Formula; System; Theory; Remark; Result
substitutional N on an O site near the amorphous SiO2/amorphous InGaZnO4 interface; at a depth of 2.5 Å in amorphous InGaZnO4 from interface 1, with 1 Ga, 1 In and 1 Zn nearest neighbors; HSE; "one site in one model; a metastable level; the glass itself may hold the carrier; this method missed its lab check"; "transition level above valence band of amorphous InGaZnO4 (0/-1) 1.70 eV; transition level below conduction band of amorphous InGaZnO4 (0/-1) 0.93 eV; transition level above valence band of amorphous SiO2 (0/-1) 2.07 eV; transition level below conduction band of amorphous SiO2 (0/-1) 5.40 eV"
Zn on Al's site near the interface of amorphous Al2O3 on amorphous InGaZnO4; 0.4 Å into the amorphous Al2O3 from interface 2, at a site bonded to 4 O; HSE; "one site in one model; a metastable level; involves a charge at which the stack's own anions bond to each other; not converged with the cell's size; this method missed its lab check"; "transition level above valence band of amorphous InGaZnO4 (+1/0) 1.27 eV; transition level below conduction band of amorphous InGaZnO4 (+1/0) 1.36 eV; transition level above valence band of amorphous Al2O3 (+1/0) 1.12 eV; transition level below conduction band of amorphous Al2O3 (+1/0) 4.32 eV"